{"formula": "Ti4AgZn", "sg": "P4/mmm", "xc": "HSE03", "mean atomic volume [Å³/atom]": 16.7}